formula	space group	theory	remark	onset of direct absorption at 1 per μm [eV]	calculated onset above band gap [eV]	onset of direct absorption at 10 per μm [eV]	direct absorption at 589 nm [per μm]	efficiency of an ideal solar cell 0.5 μm thick by direct absorption [%]
monoclinic C6H19N4O7P	P21, #4	r2SCAN+rVV10 shifted to the HSE06 gap	-	6.86	0.05	7.36	0.00	0.0
monoclinic Al1 F6 Li3	C2/c, #15	r2SCAN shifted to the HSE06 gap	-	10.66	0.21	11.13	0.00	0.0
monoclinic Fe1 O6 Si2 Zn1	C2/c, #15	r2SCAN+U shifted to the HSE06 gap	-	5.32	2.14	6.37	0.00	0.0
hexagonal Al1 Ni1 S7 Sm3	P63, #173	r2SCAN shifted to the HSE06 gap	4f levels left out	3.01	0.10	3.11	0.00	4.2
CsCuBe2F8	R-3	r2SCAN shifted to the HSE06 gap	-	3.25	0.01	3.27	0.00	2.4
rhombohedral Cr2 O6 Sn1 Sr1	R3, #146	r2SCAN+U shifted to the HSE06 gap	-	3.90	0.34	4.42	0.00	0.1
orthorhombic Br4 K1 Tl1	Pnna, #52	r2SCAN+rVV10 shifted to the HSE06 gap	-	2.83	0.03	3.30	0.00	6.6
Li4YTaO6	C2	r2SCAN shifted to the HSE06 gap	-	6.10	0.19	6.42	0.00	0.0
monoclinic Ge1 K2 O6 Rh2	C2/m, #12	r2SCAN shifted to the HSE06 gap	-	3.93	0.05	4.32	0.00	0.1
monoclinic Ag1 Cl3 Na1 Rb1	P21/m, #11	r2SCAN+rVV10 shifted to the HSE06 gap	-	4.09	0.09	6.41	0.00	0.0
Rb2K2V2O7	C2/m	r2SCAN shifted to the HSE06 gap	-	5.18	0.09	5.30	0.00	0.0
CsFeF3	C2/c	r2SCAN+U shifted to the HSE06 gap	-	6.03	1.99	7.34	0.00	0.0
inverse spinel NiAl2O4	P4122, #91	r2SCAN+U shifted to the HSE06 gap	-	5.64	0.08	5.86	0.00	0.0
AgAlCl4	I-4	r2SCAN+rVV10 shifted to the HSE06 gap	-	5.37	0.21	6.55	0.00	0.0
monoclinic C8H10N4NiO6	P21/c, #14	r2SCAN+rVV10 shifted to the HSE06 gap	-	5.51	0.45	5.64	0.00	0.0
orthorhombic SmF3	-	r2SCAN shifted to the HSE06 gap	4f levels left out	10.26	0.07	10.53	0.00	0.0
tetragonal Br7 Ca2 Cs3	I4/mmm, #139	r2SCAN+rVV10 shifted to the HSE06 gap	-	5.84	0.21	6.33	0.00	0.0
KPbNpCl6	P-31c	r2SCAN+rVV10 shifted to the HSE06 gap	-	4.71	0.92	5.18	0.00	0.0
monoclinic La1 O6 Pa1 Ra2	C2/m, #12	r2SCAN shifted to the HSE06 gap	-	5.90	0.70	6.32	0.00	0.0
trigonal Cl6 Ni1 Pt1	P-31c, #163	r2SCAN+U+rVV10 shifted to the HSE06 gap	-	3.34	0.05	3.51	0.00	2.1
monoclinic Rb3 S6 Tb1 Y2	C2/m, #12	r2SCAN+rVV10 shifted to the HSE06 gap	4f levels left out	3.90	0.67	3.96	0.00	0.1
LiHgSBr	Pmma	r2SCAN+rVV10 shifted to the HSE06 gap	-	4.04	0.26	4.56	0.00	0.0
monoclinic Mn1 O4 Ti1	P2/c, #13	r2SCAN+U shifted to the HSE06 gap	-	3.09	0.12	3.19	0.00	3.4
tetragonal Ge1 O2	I-4m2, #119	r2SCAN shifted to the HSE06 gap	-	6.21	0.47	6.46	0.00	0.0